amorphous InGaZnO4, Ga atom (neighbours O at 1.89, 1.90, 1.95, 2.02 and 2.03 Å; nearest metal Zn at 2.86 Å; 3.19 Å from the defect) at interstitial H (charge +1; as a hydroxyl; nearest metals Ga at 2.6 Å, In at 2.6 Å, Zn at 2.6 Å, Zn at 2.9 Å and Ga at 3.2 Å) by r2SCAN (remark: such values missed their lab check; a learned potential made the glass; includes a lasting rearrangement of the glass) => gallium-71 quadrupolar coupling C_Q -14.8 MHz, EFG tensor asymmetry 0.43